Simulation summary

rhombohedral TiTa2Ru4Al(11-20) surface (#166), 10.9 Å thick film by r²SCAN+SOC -> work function 4.68 eV